Computed values

VO4Cl [P21] / r2SCAN+rVV10 (remark: without LO-TO splitting) / maximum zone-center phonon frequency (no LO-TO splitting): 963 cm^-1
Hf3N4 [R-3m] / r2SCAN+rVV10 (remark: without LO-TO splitting) / maximum zone-center phonon frequency (no LO-TO splitting): 729 cm^-1
BeBaSiO4 [Cm] / r2SCAN (remark: without LO-TO splitting) / maximum zone-center phonon frequency (no LO-TO splitting): 977 cm^-1
Li3Br3Cl2O4 [C2] / r2SCAN+rVV10 (remark: without LO-TO splitting) / maximum zone-center phonon frequency (no LO-TO splitting): 824 cm^-1
CuBa2LiP2 [Pnma] / r2SCAN (remark: without LO-TO splitting) / maximum zone-center phonon frequency (no LO-TO splitting): 376 cm^-1
Ag2PbBr4 [I4/mmm] / r2SCAN (remark: without LO-TO splitting) / maximum zone-center phonon frequency (no LO-TO splitting): 116 cm^-1
CdBiSe2I [C2/m] / r2SCAN+rVV10 (remark: without LO-TO splitting) / maximum zone-center phonon frequency (no LO-TO splitting): 193 cm^-1
PbSbO2Cl [Cmcm] / HSE06 (remark: without LO-TO splitting) / maximum zone-center phonon frequency (no LO-TO splitting): 593 cm^-1
RuAsP [Pmn21] / r2SCAN (remark: without LO-TO splitting) / maximum zone-center phonon frequency (no LO-TO splitting): 449 cm^-1
BiAgCs2I6 [I4/m] / r2SCAN+rVV10 (remark: without LO-TO splitting) / maximum zone-center phonon frequency (no LO-TO splitting): 129 cm^-1
post-perovskite ZnNaF3 [Cmcm] / r2SCAN (remark: without LO-TO splitting) / maximum zone-center phonon frequency (no LO-TO splitting): 472 cm^-1
ScAlSe3 [R3m] / r2SCAN+rVV10 (remark: without LO-TO splitting) / maximum zone-center phonon frequency (no LO-TO splitting): 439 cm^-1
LaTlBrCl3 [Pmc21] / r2SCAN+rVV10 (remark: without LO-TO splitting) / maximum zone-center phonon frequency (no LO-TO splitting): 225 cm^-1
Sc5RbTe8 [C2/m] / r2SCAN+rVV10 (remark: without LO-TO splitting) / maximum zone-center phonon frequency (no LO-TO splitting): 271 cm^-1
Ba4OCl6 [P63mc] / r2SCAN+rVV10 (remark: without LO-TO splitting) / maximum zone-center phonon frequency (no LO-TO splitting): 342 cm^-1
AlLuO3 [P63/mmc] / r2SCAN (remark: without LO-TO splitting) / maximum zone-center phonon frequency (no LO-TO splitting): 850 cm^-1
WTiNa2O6 [R3] / HSE06 (remark: without LO-TO splitting) / maximum zone-center phonon frequency (no LO-TO splitting): 972 cm^-1
HfCsF5 [Pnma] / r2SCAN (remark: without LO-TO splitting) / maximum zone-center phonon frequency (no LO-TO splitting): 641 cm^-1
ReAsO6 [R-3] / r2SCAN (remark: without LO-TO splitting) / maximum zone-center phonon frequency (no LO-TO splitting): 982 cm^-1
lucabindiite (KAs4O6Cl) / r2SCAN+rVV10 (remark: without LO-TO splitting) / maximum zone-center phonon frequency (no LO-TO splitting): 820 cm^-1
LiUO5B [P1] / r2SCAN+rVV10 (remark: without LO-TO splitting) / maximum zone-center phonon frequency (no LO-TO splitting): 1342 cm^-1
beta-CrK2O4 / r2SCAN (remark: without LO-TO splitting) / maximum zone-center phonon frequency (no LO-TO splitting): 976 cm^-1
BeN3Cl [C2/m] / r2SCAN+rVV10 (remark: without LO-TO splitting) / maximum zone-center phonon frequency (no LO-TO splitting): 2377 cm^-1
HgPbBr4 [C2/m] / r2SCAN+rVV10 (remark: without LO-TO splitting) / maximum zone-center phonon frequency (no LO-TO splitting): 139 cm^-1
PdCsPSe4 [I4/mcm] / r2SCAN+rVV10 (remark: without LO-TO splitting) / maximum zone-center phonon frequency (no LO-TO splitting): 466 cm^-1
BeCN2 [Fmm2] / r2SCAN (remark: without LO-TO splitting) / maximum zone-center phonon frequency (no LO-TO splitting): 2277 cm^-1
K3SiF7 [P4/mbm] / r2SCAN+rVV10 (remark: without LO-TO splitting) / maximum zone-center phonon frequency (no LO-TO splitting): 785 cm^-1
VB2PO8 [P-4] / r2SCAN (remark: without LO-TO splitting) / maximum zone-center phonon frequency (no LO-TO splitting): 1169 cm^-1
KNa2Ag2Cl5 [I4/mmm] / r2SCAN (remark: without LO-TO splitting) / maximum zone-center phonon frequency (no LO-TO splitting): 258 cm^-1
Pb6Ba3As4S15 [R3m] / r2SCAN+rVV10 (remark: without LO-TO splitting) / maximum zone-center phonon frequency (no LO-TO splitting): 364 cm^-1
NbPO5 [P2/m] / r2SCAN (remark: without LO-TO splitting) / maximum zone-center phonon frequency (no LO-TO splitting): 1272 cm^-1
2H-ScCuO2 [P63/mmc] / r2SCAN (remark: without LO-TO splitting) / maximum zone-center phonon frequency (no LO-TO splitting): 745 cm^-1